First-principles data

With DFT-r2SCAN, we obtain for rhombohedral SrCa₂Zn₂Ga₇ [R3̄m] a near-Fermi-level density of states (DOS, window half-width ≈ 0.4 eV) of 0.315 states/eV per atom, a Hill shear modulus of 35.29 GPa, a Young's modulus (Voigt–Reuss–Hill average) of 88.18 GPa, a stiffness matrix element C11 of 100.7 GPa, a stiffness matrix element C12 of 31.34 GPa and a stiffness matrix element C13 of 38.68 GPa. With DFT-PBEsol, we obtain for lead at the tin position (Pb_Sn) in hexagonal BaAu₂Sn [P6₃/mmc] (1 in 8) a near-Fermi-level density of states (DOS, window half-width ≈ 0.4 eV) of 0.507 states/eV per atom. Calculations on a neutral vacancy on the tungsten sublattice (V_W) (site 1 of 2) in trigonal TaNbW₂Co₁₂ [P3m1] (48-atom cell) with DFT (LDA) yield a near-Fermi-level density of states (DOS, window half-width ≈ 0.4 eV) of 1.174 states/eV per atom, a degree of spin polarisation around E_F of -6.92 %, a net μ_spin per cell of 6.801 μB and a highest spin moment of any atom of 0.740 μB. Calculations on orthorhombic Ba₂Pd₃AgIn₄ [C222] with DFT-HSE06 yield a near-Fermi-level density of states (DOS, window half-width ≈ 0.4 eV) of 0.485 states/eV per atom. Calculations on TiAl2 [I41/amd] with DFT (LDA) yield a near-Fermi-level density of states (DOS, window half-width ≈ 0.4 eV) of 0.462 states/eV per atom. With BEEF-vdW, we obtain for Si substituting for Al (next to 8 Al and 4 Zr) in ZrTi2Al5 [I4/mmm] (1 in 25) a near-Fermi-level density of states (DOS, window half-width ≈ 0.4 eV) of 0.534 states/eV per atom. Calculations on orthorhombic LaYNiCu [Amm2] with HISS yield a near-Fermi-level density of states (DOS, window half-width ≈ 0.4 eV) of 0.644 states/eV per atom. With revTPSS, we obtain for a neutral vacancy on the aluminum sublattice (V_Al) in tetragonal MgLaCoAl₂ [P4/mmm] (30-atom cell) a near-Fermi-level density of states (DOS, window half-width ≈ 0.4 eV) of 0.532 states/eV per atom.